Calculated properties

Crystal	Space group	Case	Theory	Remark	Result
tetragonal Y3CuZn2	No. 123	-	r2SCAN	-	average DOS within approximately ±0.2 eV of the Fermi level 0.758 states/eV per atom; ħω_p (directional average) 3.898 eV; unscreened plasma energy in the basal plane 4.071 eV; unscreened plasma frequency along c 3.529 eV; (ρλ)_avg over directions 14.03 10⁻¹⁶ Ω m²; in-plane ρ0 × λ (⊥ c) 13.01 10⁻¹⁶ Ω m²
NbPt	P4/mmm	-	r2SCAN-L	-	average DOS within approximately ±0.2 eV of the Fermi level 0.625 states/eV per atom; average vF 5.985 10⁵ m/s
rhombohedral LaPd2Au	No. 166	-	SCAN	-	average DOS within approximately ±0.2 eV of the Fermi level 0.385 states/eV per atom; average vF 6.855 10⁵ m/s
tetragonal PdInAgCu	No. 99	same cell size and shape as PdAuAgCu	r2SCAN	-	average DOS within approximately ±0.2 eV of the Fermi level 0.330 states/eV per atom; ħω_p (directional average) 7.282 eV; unscreened plasma energy in the basal plane 7.456 eV; unscreened plasma frequency along c 6.919 eV; (ρλ)_avg over directions 9.346 10⁻¹⁶ Ω m²; in-plane ρ0 × λ (⊥ c) 8.731 10⁻¹⁶ Ω m²
rhombohedral AuSn2Sb	No. 166	-	WC	-	average DOS within approximately ±0.2 eV of the Fermi level 0.442 states/eV per atom; average vF 9.608 10⁵ m/s
hexagonal AlSe	No. 194	-	PBEsol+D3	-	average DOS within approximately ±0.2 eV of the Fermi level 0.323 states/eV per atom; average vF 7.455 10⁵ m/s
tetragonal MoGe	No. 129	-	HSE06	-	average DOS within approximately ±0.2 eV of the Fermi level 0.205 states/eV per atom; average vF 5.806 10⁵ m/s
monoclinic Cs2KPdCl5F	No. 8	-	r2SCAN+SOC	doubtful: the average over energy may be far from the value at the Fermi level itself, and can even change the other way	average DOS within approximately ±0.2 eV of the Fermi level 0.513 states/eV per atom
tetragonal TaGa2Al3	No. 115	same cell size and shape as HfGa2Al3	r2SCAN	-	average DOS within approximately ±0.2 eV of the Fermi level 0.401 states/eV per atom
tetragonal Ba2CrO4	No. 139	-	LDA+U	-	average DOS within approximately ±0.2 eV of the Fermi level 0.431 states/eV per atom; near-EF spin polarization 100 %; maximum site-projected spin moment 2.092 Bohr magnetons
tetragonal ScCoFeGe2	No. 119	-1.5% biaxial strain parallel to (001)	LDA	-	average DOS within approximately ±0.2 eV of the Fermi level 0.719 states/eV per atom; strain energy 5.225 meV per atom; mean in-plane stress σ∥ (positive = tensile) -3.422 GPa
α-TiAu	-	-	HSE06	-	average DOS within approximately ±0.2 eV of the Fermi level 0.387 states/eV per atom; average vF 5.840 10⁵ m/s
tetragonal Fe7Ga	No. 139	+1.5% biaxial strain parallel to (110)	r2SCAN+rVV10	-	average DOS within approximately ±0.2 eV of the Fermi level 0.495 states/eV per atom; near-EF spin polarization -36.19 %; maximum site-projected spin moment 2.719 Bohr magnetons; strain energy 1.887 meV per atom; mean in-plane stress σ∥ (positive = tensile) 1.985 GPa
rhombohedral ordered ScSe0.5S0.5	No. 160	-	MS2	-	average DOS within approximately ±0.2 eV of the Fermi level 0.187 states/eV per atom; average vF 2.850 10⁵ m/s
tetragonal ZnYSn2	No. 139	-	r2SCAN	-	average DOS within approximately ±0.2 eV of the Fermi level 0.366 states/eV per atom; average vF 8.830 10⁵ m/s; ħω_p (directional average) 5.892 eV; unscreened plasma energy in the basal plane 6.210 eV; unscreened plasma frequency along c 5.198 eV; (ρλ)_avg over directions 13.90 10⁻¹⁶ Ω m²
tetragonal Sn3Ge2C	No. 119	-	PBEsol	-	average DOS within approximately ±0.2 eV of the Fermi level 0.169 states/eV per atom; shear modulus (VRH average) 33.28 GPa; VRH Young's modulus 85.74 GPa; C11 110.6 GPa; C12 43.47 GPa; C13 49.57 GPa